First-principles data

formula, space group, system, method, result
MoSi₃C₄, No. 156, -, PBEsol, frequency of the lowest Γ-point optical mode (negative values denote imaginary frequencies) 113.1 cm-1
Ti₃PtSi₄, No. 6, "Al_Si (site 2 of 4), x_Al = 6.25%", PBEsol, density of states N(E) averaged over approximately EF ± 0.4 eV 0.593 states/eV per atom